We ran transition-state theory on r2SCAN+rVV10 on the reaction O-H* + MoO2Cl2 → O-MoO2Cl* + HCl at a full inhibitor layer of tris(dimethylamino)(methyl)silane (bound by SiMe(NMe2)3 + H* → SiC5H15N2* + C2H7N; 1.4 per nm²), less one molecule per cell, on amorphous SiO<sub>2</sub> with 4.1 OH/nm² (1.45 nm² supercell, gas pressure 10 Pa) (remark: not checked against measurements; one patch of a glass that a learned potential made; the slab has a lower form; with estimated vibrations) and found that its log10 of the desorption rate constant of the gaseous product in s⁻¹ at 400 °C is 12.1 and its log10 γ (γ = reaction probability per collision) at 400 °C is -3.8.

We ran transition-state theory on ωB97M-V//r2SCAN+rVV10 on the reaction Mo(CO)5* + H2 → Mo(CO)5(H2) (which leaves the surface) on β-Si3N4(0001) with 6.0 OH and 6.0 NH per nm², carrying the product of Mo(CO)6 → Mo(CO)5* + CO (1.50 nm² supercell, gas pressure 10 Pa) (remark: not checked against measurements; the slab has a lower form) and found that its log10 of the desorption rate constant of the gaseous product in s⁻¹ at 250 °C is 12.9.